{"formula": "orthorhombic RhCu5(100) surface", "sg": "Cmmm", "case": "slab thickness = 3.7 Å", "xc": "HISS", "remark": "doubtful: it includes the strain energy of another functional's geometry", "γ_surf [J m⁻²]": 1.61}
{"formula": "trigonal RuNi3Cu2(11-20) surface", "sg": "P3m1", "case": "slab thickness = 3.8 Å", "xc": "PBEsol", "γ_surf [J m⁻²]": 2.50}
{"formula": "HfPtCuIn", "sg": "F-43m", "case": "(110) surface, 6.8 Å film", "xc": "r²SCAN", "γ_surf [J m⁻²]": 1.54}
{"formula": "hexagonal LuCuAl(10-10) surface", "sg": "P-62m", "case": "slab thickness = 18.1 Å", "xc": "r²SCAN", "γ_surf [J m⁻²]": 1.74}
{"formula": "trigonal TaAlSi(0001) surface", "sg": "P3_212", "case": "slab thickness = 11.2 Å", "xc": "HSE06", "remark": "doubtful: it includes the strain energy of another functional's geometry", "γ_surf [J m⁻²]": 2.21}
{"formula": "AgAuCuSn", "sg": "P21/m", "case": "(100) surface, 10.2 Å film", "xc": "HSE06", "remark": "doubtful: it includes the strain energy of another functional's geometry", "γ_surf [J m⁻²]": 0.60}
{"formula": "orthorhombic SrLaAuSTe2(010) surface", "sg": "Cmcm", "case": "slab thickness = 21.6 Å", "xc": "r2SCAN+SOC", "remark": "doubtful: it includes the strain energy of another functional's geometry", "γ_surf [J m⁻²]": 0.58}
{"formula": "monoclinic InAl4As3Sb2(010) surface", "sg": "Cm", "case": "slab thickness = 8.4 Å", "xc": "rVV10", "remark": "doubtful: it includes the strain energy of another functional's geometry", "γ_surf [J m⁻²]": 0.69}